Calculated properties

| Formula | Case | Functional | Remark | Result |
|---|---|---|---|---|
| an In dangling bond (backed by two P and one O) near the interface of Al2O3 on In-terminated InP(001) | 0.4 Å into the InP from interface 2, the lower cation-terminated (001) face of InP against Al2O3, total charge 0, reaction: In-H + H2O → In-OH + H2 | r²SCAN+rVV10 + transition-state theory with a kT/h prefactor | one path at one site in one model; an end point may not be fully relaxed; the path dips below its start; not checked against measurements | log10 of the zero-point-corrected forward rate per second (at 125 °C) 4.0; log10 of the zero-point-corrected forward rate per second (at 400 °C) 7.9 |
| reaction Cu(hfac)* → Cu* + hfac* on Al/Cu-terminated θ-CuAl2(101) | hfac: hexafluoroacetylacetonate | r²SCAN+rVV10//rev-vdW-DF2 | the same calculation in rev-vdW-DF2 missed its lab check; the saddle has no imaginary mode on a rigid slab; the surface itself rearranges; the barrier may be far too high, as the path may not begin at the reactant's lowest pose | activation barrier from the adsorbed reactant 0.84 eV |
| Mg-doped polar orthorhombic (Pca2_1) ZrO2 with Mg on 3.12% of cation sites, compensating vacancies on 1.56% and uncompensated vacancies on 3.12% of the O sites | fully relaxed, single Zr31MgO61 SQS | LDA | not checked against measurements | mean static permittivity (at fixed strain) 26.7; mean optical permittivity 5.89; static permittivity along the long axis a (at fixed strain) 21.9; static permittivity along b (at fixed strain) 27.7; static permittivity along the polar axis c (at fixed strain) 30.4 |
| hydroxylated anatase TiO2(001) at a terminal OH coverage of 4.7 nm⁻² | C atom (in C3H6O; bonded to O and 2 C, and to O of the surface) of reacted acetone (turned into C3H7O2 (with OH from the slab, on Ti)), adsorbed at an areal density of 0.78/nm² | HSE06 ΔSCF on r²SCAN+rVV10 geometries | not checked against measurements; the real surface's full reconstruction is left out; other products may be lower | core-level C 1s binding-energy shift (relative to C bonded to O and 2 C in gaseous acetone) -0.23 eV |